C16H15NO3 (P-1, no. 2) was studied in r²SCAN+rVV10, where its electrons per atom (filled shells, N 2p) equals 3.4 and its band centre from the valence band top (filled shells, N 2p) equals -3.81 eV.

TaCrMn4 (F-43m) was studied in r2SCAN, where its electrons per atom (filled shells, Ta 5d) equals 4.2, its band centre from the Fermi level (filled shells, Ta 5d) equals -2.34 eV, its electrons per atom (filled shells, Cr 3d) equals 4.9, its band centre from the Fermi level (filled shells, Cr 3d) equals -2.24 eV, its electrons per atom (filled shells, Mn 3d) equals 5.8 and its band centre from the Fermi level (filled shells, Mn 3d) equals -2.55 eV.

Within r2SCAN, ScPd6Zn5 (Cmmm) is found to have an electrons per atom (filled shells, Sc 3d) of 1.9, a band centre from the Fermi level (filled shells, Sc 3d) of -3.03 eV, an electrons per atom (filled shells, Pd 4d) of 9.5, a band centre from the Fermi level (filled shells, Pd 4d) of -3.48 eV, an electrons per atom (filled shells, Zn 3d) of 10 and a band centre from the Fermi level (filled shells, Zn 3d) of -7.53 eV.

Ba3Au4In4 (I-43m) was studied in r2SCAN, where its electrons per atom (filled shells, Ba 5p) equals 6.0, its band centre from the Fermi level (filled shells, Ba 5p) equals -14.20 eV, its electrons per atom (filled shells, Au 5d) equals 9.7, its band centre from the Fermi level (filled shells, Au 5d) equals -4.67 eV, its electrons per atom (filled shells, In 5s) equals 1.5 and its band centre from the Fermi level (filled shells, In 5s) equals -5.38 eV.

Cd2Sb3Br (C2/c, no. 15) was studied in r²SCAN+rVV10, where its electrons per atom (filled shells, Br 4p) equals 5.7 and its band centre from the valence band top (filled shells, Br 4p) equals -2.79 eV.

Within r2SCAN, Ni2B (C2/m, no. 12) is found to have an electrons per atom (filled shells, Ni 3d) of 8.8, a band centre from the Fermi level (filled shells, Ni 3d) of -2.21 eV, an electrons per atom (filled shells, B 2p) of 2.7 and a band centre from the Fermi level (filled shells, B 2p) of -5.82 eV.

Within r²SCAN+rVV10, C18H48GeSi4 (R3, no. 146) is found to have an electrons per atom (filled shells, H 1s) of 0.7 and a band centre from the valence band top (filled shells, H 1s) of -5.02 eV.

Within r2SCAN, Ag(AsF6)F (Imma, no. 74) is found to have an electrons per atom (filled shells, F 2p) of 5.5 and a band centre from the valence band top (filled shells, F 2p) of -2.97 eV.

Within r2SCAN, ZrFe4Ga8 (I4/mmm, no. 139) is found to have an electrons per atom (filled shells, Ga 4p) of 2.3 and a band centre from the Fermi level (filled shells, Ga 4p) of -4.28 eV.

Sc2Co2Ge2C (C2/m, no. 12) was studied in r2SCAN, where its electrons per atom (filled shells, Ge 4p) equals 3.1, its band centre from the Fermi level (filled shells, Ge 4p) equals -3.63 eV, its electrons per atom (filled shells, C 2p) equals 3.3 and its band centre from the Fermi level (filled shells, C 2p) equals -4.53 eV.

Within r2SCAN, WNi3Pt12 (P4/mmm, no. 123) is found to have an electrons per atom (filled shells, W 5d) of 4.8, a band centre from the Fermi level (filled shells, W 5d) of -4.12 eV, an electrons per atom (filled shells, Ni 3d) of 8.7, a band centre from the Fermi level (filled shells, Ni 3d) of -1.94 eV, an electrons per atom (filled shells, Pt 5d) of 8.9 and a band centre from the Fermi level (filled shells, Pt 5d) of -3.77 eV.

Within r2SCAN, Ba2Al3Ge (Pmm2) is found to have an electrons per atom (filled shells, Ba 5p) of 6.0, a band centre from the Fermi level (filled shells, Ba 5p) of -13.76 eV, an electrons per atom (filled shells, Al 3p) of 2.6, a band centre from the Fermi level (filled shells, Al 3p) of -2.05 eV, an electrons per atom (filled shells, Ge 4s) of 1.4 and a band centre from the Fermi level (filled shells, Ge 4s) of -8.67 eV.